{"compound": "rhombohedral GaS", "space_group": "R-3m", "system": "Cr_S, 7.14% Cr-doped", "method": "HSE06 hybrid DFT", "net spin moment of the cell [μB]": 4, "largest spin moment on one atom [μB]": 3.968}
{"compound": "trigonal Ti3CrAl2C2", "space_group": "P3m1", "system": "V_Ti^0 (site 1 of 3), 32-atom supercell", "method": "r2SCAN meta-GGA", "remark": "doubtful", "net spin moment of the cell [μB]": 4.216}
{"compound": "epsilon-MoO3", "system": "Y_Mo, 1/8 substitution", "method": "optB88-vdW", "net spin moment of the cell [μB]": 3, "largest spin moment on one atom [μB]": 1.231}
{"compound": "tetragonal BaCaMn2O5", "space_group": "P4/mmm", "system": "Bi_Ca, 1/4 substitution", "method": "HSE06 hybrid DFT", "remark": "not the ground state", "net spin moment of the cell [μB]": 33, "largest spin moment on one atom [μB]": 3.587}
{"compound": "orthorhombic Cs2PtCl2Br2", "space_group": "Pmm2", "system": "Pt_Br^0, 28-atom supercell", "method": "WC", "net spin moment of the cell [μB]": 1, "largest spin moment on one atom [μB]": 0.652}
{"compound": "trigonal GaBPSb", "space_group": "P3m1", "system": "V_Sb^0, 36-atom supercell", "method": "DFT-LDA", "remark": "doubtful: the moment doesn't fit the electron count, so bands are partly filled on this k-mesh", "net spin moment of the cell [μB]": 0.501, "largest spin moment on one atom [μB]": 0.022}
{"compound": "triclinic Sr2Zn2P3", "space_group": "P-1", "system": "Pb_P (4-fold site), 1/12 substitution", "method": "HSE06 hybrid DFT", "remark": "doubtful", "net spin moment of the cell [μB]": 0.500, "largest spin moment on one atom [μB]": 0.111}
{"compound": "Ruddlesden-Popper Ba2ZrO4", "space_group": "I4/mmm", "system": "Na_Ba, 1/10 substitution", "method": "HSE06 hybrid DFT", "remark": "doubtful", "net spin moment of the cell [μB]": 1}